* h-boron nitride, W in an interstitial position: DD-RSH-CAM distance from the W atom to its nearest neighbour, N (charge +3) 2.24 Å, distance from the W atom to its nearest neighbour, N (charge +2) 2.25 Å, distance from the W atom to its nearest neighbour, N (charge +1) 2.26 Å, distance from the W atom to its nearest neighbour, N (charge 0) 2.28 Å, distance from the W atom to its nearest neighbour, B (charge -1) 2.22 Å